We ran optB88-vdW on AlB₂N₃ [Imm2, No. 44] ((010) biaxial strain, ε_∥ = +2%, ε_⊥ = 0) and found that its strain energy is 12.85 meV per atom and its avg. in-plane stress (+ = tension) is 13.10 GPa.
We ran DFT (r2SCAN) on GaAlP₂ [I-42d, No. 122] ((001) biaxial strain, ε = +1.5%) and found that its strain energy is 3.922 meV per atom and its avg. in-plane stress (+ = tension) is 2.070 GPa.
When delafossite ScCuO₂ [R-3m, No. 166] (-1.2% [0001] uniaxial strain) is calculated with vdW-DF-cx, the strain energy is 1.812 meV per atom and the σ_uniaxial (tensile > 0) is -3.736 GPa.
When Hf₂SnSSe₅ [P3m1, No. 156] (+0.8% [11-20] uniaxial strain) is calculated with vdW-DF2, the strain energy is 0.484 meV per atom and the σ_uniaxial (tensile > 0) is 0.715 GPa.
We ran PET-OMAD-S (machine-learned potential) on Rb₂NaP [P6₃/mmc, No. 194] ((0001) biaxial strain, ε = -0.75%) and found that its strain energy is 0.391 meV per atom and its avg. in-plane stress (+ = tension) is -0.252 GPa.
We ran DFT (r2SCAN) on Ba₂BiSbO₆ [C2/m, No. 12] (+3% [100] uniaxial strain) and found that its strain energy is 7.066 meV per atom and its σ_uniaxial (tensile > 0) is 4.704 GPa.
When Mg₂SSe [P-4m2, No. 115] (-2.4% [001] uniaxial strain) is calculated with DFT-PBEsol, the strain energy is 1.011 meV per atom and the σ_uniaxial (tensile > 0) is -0.521 GPa.
When CdI2-type SiS₂ (+1.2% [11-20]/[0001] shear strain) is calculated with DFT (LDA), the strain energy is 0.106 meV per atom and the shear stress τ is 0.138 GPa.
We ran vdW-DF-cx on CuAu-ordered CuAlSe2 [P-4m2] (+1.6% uniaxial strain along [110]) (remark: doubtful: differences from other cells or methods may come from unequal k-meshes, smearings or other settings) and found that its strain energy is 0.757 meV per atom.
We ran N12 on B₂NP [P3m1, No. 156] ((10-10) biaxial strain, ε = +2%) and found that its strain energy is 11.60 meV per atom and its avg. in-plane stress (+ = tension) is 10.89 GPa.
We ran hybrid DFT (HSE06) on Ga₂Al₄N₃As₃ [Cm, No. 8] (-0.8% [100] uniaxial strain) and found that its strain energy is 0.379 meV per atom and its σ_uniaxial (tensile > 0) is -0.970 GPa.
When Cd₂ZnTe₃ [P3m1, No. 156] ((0001) biaxial strain, ε = +0.5%) is calculated with SevenNet-0 (machine-learned potential), the strain energy is 0.294 meV per atom and the avg. in-plane stress (+ = tension) is 0.280 GPa.
We ran r2SCAN+D3(BJ) on Ga₂AlTe₃ [C2/m, No. 12] (-2.4% [010] uniaxial strain) and found that its strain energy is 3.902 meV per atom and its σ_uniaxial (tensile > 0) is -1.725 GPa.
We ran DFT (r2SCAN) on L12 Pd₃Sn ((111) biaxial strain, ε = -1.5%) and found that its strain energy is 6.705 meV per atom and its avg. in-plane stress (+ = tension) is -4.763 GPa.
We ran PET-MAD-S 1.6 (machine-learned potential) on Rh₂Cu₃ [R-3m, No. 166] ((0001) biaxial strain, ε = +1%) and found that its strain energy is 2.379 meV per atom and its avg. in-plane stress (+ = tension) is 2.966 GPa.
We ran DFT-PBEsol on LaY₃Pd₄O₁₀ [Pm, No. 6] ((001) biaxial strain, ε_∥ = +2.4%, ε_⊥ = 0) and found that its strain energy is 15.99 meV per atom and its avg. in-plane stress (+ = tension) is 7.965 GPa.
We ran r2SCAN+D3(BJ) on Cs₃H₂F [Immm, No. 71] ((001) biaxial strain, ε_∥ = +1.5%, ε_⊥ = 0) and found that its strain energy is 1.341 meV per atom and its avg. in-plane stress (+ = tension) is 0.470 GPa.
We ran optB88-vdW on Cu₂Al₂SeSTe₂ [C2, No. 5] (-1.5% [010] uniaxial strain) and found that its strain energy is 0.726 meV per atom and its σ_uniaxial (tensile > 0) is -0.646 GPa.
When AgAlO₂ [P6₃/mmc, No. 194] (+2.25% [11-20]/[0001] shear strain) is calculated with DFT (r2SCAN), the strain energy is 0.339 meV per atom and the shear stress τ is 0.409 GPa.
We ran DFT (LDA) on 1T-HfSe₂ ((0001) biaxial strain, ε = +1.5%) and found that its strain energy is 3.895 meV per atom and its avg. in-plane stress (+ = tension) is 2.100 GPa.
When LiAuH₂ [R-3m, No. 166] (-1% [11-20] uniaxial strain) is calculated with DFT (LDA), the strain energy is 0.205 meV per atom and the σ_uniaxial (tensile > 0) is -0.507 GPa.
When ZrS3 [P21/m] (-1.5% uniaxial strain along [010]) is calculated with r2SCAN+D3(BJ), the strain energy is 2.223 meV per atom and the σ_uniaxial (tensile > 0) is -2.306 GPa.
When cubic BAs [F-43m] (+1.6% uniaxial strain along [110]) is calculated with GFN1-xTB (tight binding), the strain energy is 3.187 meV per atom and the σ_uniaxial (tensile > 0) is 4.793 GPa.
When LiScNiSi [F-43m] (-1.2% biaxial strain in the (001) plane) is calculated with DFT-PBEsol, the strain energy is 2.776 meV per atom and the avg. in-plane stress (+ = tension) is -2.800 GPa.